Computed values

* Ba2CdF6 (space group Immm): PBEsol (remark: doubtful) mh* (harmonic average over directions) 4.543 m_0
* K2SnZn2Te4 (space group C2/m): SCAN+rVV10 mh* (harmonic average over directions) 0.509 m_0
* tetragonal Rb5CuO2Te (space group P4/mmm): mBEEF (remark: doubtful) mh* (harmonic average over directions) 3.187 m_0
* Al4O4I3Br (space group Cm): rVV10 mh* (harmonic average over directions) 0.414 m_0
* monoclinic AgGaSTe (space group Cc): BEEF-vdW mh* (harmonic average over directions) 0.194 m_0
* Sc2InY3N6 (space group P-3m1): GAM mh* (harmonic average over directions) 0.629 m_0
* monoclinic Zn5S3Te2 (space group C2): r2SCAN mh* (harmonic average over directions) 0.380 m_0, max. Γ phonon freq. (computed cell) 309.4 cm-1
* trigonal Hg3Cd5S5Se3 (space group P3m1): r2SCAN (remark: doubtful: the gap is so narrow that the bands may be inverted) mh* (harmonic average over directions) 0.156 m_0
* rhombohedral Al4TeSeS2 (space group R3m): r2SCAN+D3(BJ) mh* (harmonic average over directions) 0.312 m_0
* tetragonal MgZn4S5 (space group I-4m2): r2SCAN mh* (harmonic average over directions) 0.493 m_0
* rhombohedral YAlCO (space group R-3m): LDA mh* (harmonic average over directions) 0.406 m_0
* rhombohedral PbAl2HfSe6 (space group R-3): r2SCAN (remark: doubtful) mh* (harmonic average over directions) 0.380 m_0
* tetragonal CdHg2BeTe4 (space group I-4): r2SCAN+D3(BJ)-ATM mh* (harmonic average over directions) 0.165 m_0
* monoclinic KNaSb2O4 (space group C2): r2SCAN mh* (harmonic average over directions) 1.511 m_0, max. Γ phonon freq. (computed cell) 616.0 cm-1
* tetragonal Al4PAs2Sb (space group P-4m2): r2SCAN+D3(BJ) (remark: doubtful) mh* (harmonic average over directions) 0.289 m_0
* rhombohedral GaZrCN (space group R3m): r2SCAN (remark: doubtful) mh* (harmonic average over directions) 0.319 m_0
* Sc2SSe2 (space group R-3m): r2SCAN+D3(BJ) mh* (harmonic average over directions) 0.729 m_0
* orthorhombic Hf2Ti2N4SO (space group Amm2): r2SCAN mh* (harmonic average over directions) 0.606 m_0, max. Γ phonon freq. (computed cell) 851.3 cm-1
* trigonal K2TeO3 (space group P321): TASK mh* (harmonic average over directions) 3.507 m_0
* monoclinic Rb2PdSeS (space group C2/m): AM05 (remark: doubtful) mh* (harmonic average over directions) 1.634 m_0
* SrPbSSe (space group R3m): PBEsol mh* (harmonic average over directions) 0.343 m_0, shear modulus (VRH average) 29.44 GPa, Hill-averaged Young's modulus 74.42 GPa, elastic constant C11 88.25 GPa, elastic constant C12 27.61 GPa
* Ba2CaZn3O3S3 (space group R3): r2SCAN mh* (harmonic average over directions) 0.534 m_0, max. Γ phonon freq. (computed cell) 544.9 cm-1, energy of mixing ΔE_mix (reference states: BaZnOS and CaZnOS, both in space group P3m1) -4.833 meV per atom
* monoclinic NbOCl2Br (space group C2/m): r2SCAN-L (remark: doubtful) mh* (harmonic average over directions) 3.534 m_0
* tetragonal CaSnN2 (space group P4/nmm): WC (remark: doubtful) mh* (harmonic average over directions) 0.640 m_0